Simulation summary

Task: estimate the HSE06 result for RbNaAgF6 [C2].
Answer: calculated bandgap 2.22 eV

Q: What does r2SCAN+U give for Tl₃NpF₇ [Cm]?
A: The Np-site μ_spin magnitude (incl. SOC) is 2.46 Bohr magnetons and the net spin magnetic moment including spin–orbit interaction is 2.87 μB per formula unit.

Q: What does r2SCAN give for Li₂CaAu₂As₂ [R3̄m]?
A: The DOS at EF with SOC is 0.13 per eV per atom.

Task: estimate the r2SCAN result for La2RhGa5 [Cmcm].
Answer: 400–700 nm absorption cross section per volume of a sphere in water in the small-particle limit 12 μm²/μm³ and 700–1350 nm absorption cross section per volume of a sphere in water in the small-particle limit 4.0 μm²/μm³